Calculated properties

At the r2SCAN+rVV10 level, Ni(110) + 23.6 H/nm² (adsorbed on the bare surface) (surface area of 0.68 nm² per cell) (remark: from a provisional projection; its electronic state is in doubt) shows an arithmetic mean of the H-Ni ICOHP over added H atoms bonded to 2 Ni of -1.94 eV and a mean hydrogen–nickel bond order (ICOBI) for added hydrogen bound to 2 Ni of 0.30.

At the LAK on r2SCAN geometries level, an O atom (bonded to 1 In, 2 Ga and 1 Zn; 3.85 Å from the defect) at an O vacancy holding one H (charge +1; as H on metal; the missing O was bonded to 2 In, 1 Ga and 1 Zn; nearest metals In at 2.0 Å, Zn at 2.2 Å, In at 2.8 Å, Ga at 3.3 Å and Ga at 3.5 Å) in a-InGaZnO4 (cooling rate 270 K/ps) (remark: such values missed their lab check; a learned potential made the glass; includes a lasting rearrangement of the glass) shows a C_Q(¹⁷O) of 2.82 MHz.